Simulation summary

Formula & Symmetry & Case & Theory & Remark & Surface energy referenced to the bulk and molecular H$_2$ [J m⁻²] \\
\hline
orthorhombic Ge3 Si2 Sn1 & No. 44 & (010) facet, H-capped slab of thickness 18.2 Å & PW91 & doubtful: it includes the strain energy of another functional's geometry & 0.220 \\
lonsdaleite (C) & - & (0001) facet, H-capped slab of thickness 12.5 Å & r²SCAN & - & -1.022 \\
diamond-cubic Ge & No. 227 & (111) facet, H-capped slab of thickness 6.6 Å & GGA-PBEsol & - & 0.304 \\
SiGe & C2/m & (001) surface, 20.1 Å film, hydrogen-capped & DFT-LDA & doubtful: it includes the strain energy of another functional's geometry & 0.144 \\
Si-III & - & (001) facet, H-capped slab of thickness 6.7 Å & GGA-PBE & - & 0.061 \\
GeSi5 & Imm2 & (100) surface, 3.9 Å film, hydrogen-capped & DFT-LDA & doubtful: it includes the strain energy of another functional's geometry & 0.124 \\
cubic ordered Sn$_{0.5}$Ge$_{0.5}$ & No. 216 & (110) facet, H-capped slab of thickness 6.6 Å & r²SCAN & doubtful: it includes the strain energy of another functional's geometry & 0.413 \\
SnSi3 & P2/m & (100) surface, 17.1 Å film, hydrogen-capped & r²SCAN & - & 0.238 \\
zinc-blende SiC & - & (110) facet, H-capped slab of thickness 9.3 Å & rSCAN & doubtful: it includes the strain energy of another functional's geometry & -0.113 \\
monoclinic ordered Ge$_{0.25}$Si$_{0.75}$ & No. 10 & (001) facet, H-capped slab of thickness 13.4 Å & r²SCAN & doubtful: it includes the strain energy of another functional's geometry & 0.246 \\
orthorhombic Ge1 Si1 Sn1 & No. 44 & (100) facet, H-capped slab of thickness 6.2 Å & MACE-MPA-0 (machine-learned potential) & - & 0.184 \\
trigonal ordered Sn$_{0.25}$Ge$_{0.75}$ & No. 156 & (11$\bar{2}$0) facet, H-capped slab of thickness 8.4 Å & DFT-LDA & - & 0.183 \\
diamond cubic Sn & - & (111) facet, H-capped slab of thickness 11.3 Å & GGA-PBEsol & - & 0.397 \\
SnSiGe2 & I-42d & (110) surface, 4.2 Å film, hydrogen-capped & PET-OMat-S (machine-learned potential) & - & 0.234 \\